According to r2SCAN+rVV10, Ba3 Pt2 Sr1 (C2/m, monoclinic) has a bare plasma frequency ωpl of 2.19 eV, a root mean square (RMS) electron velocity on the Fermi surface of 4.32 ×10⁵ m/s, a ρ0 × λ of 46.1 ×10⁻¹⁶ Ω m², a lowest plasma frequency ωp of 2.00 eV, a maximum Drude plasma frequency of 2.29 eV and a ρλ product along the best axis of 41.5 ×10⁻¹⁶ Ω m².
At the r2SCAN level, Sr2CaLaO4 (P2/m) shows a bare plasma frequency ωpl of 3.77 eV, a root mean square (RMS) electron velocity on the Fermi surface of 6.43 ×10⁵ m/s, a ρ0 × λ of 22.4 ×10⁻¹⁶ Ω m², a lowest plasma frequency ωp of 3.52 eV, a maximum Drude plasma frequency of 3.95 eV and a ρλ product along the best axis of 20.8 ×10⁻¹⁶ Ω m².